Computed values

formula & symmetry & case & theory & calculated minimum direct energy gap [eV] \\
\hline
tetragonal CsAuCl3 perovskite & I4/mmm & +2.4% uniaxial strain along [001], other dimensions held & GLLB-SC & 1.106 \\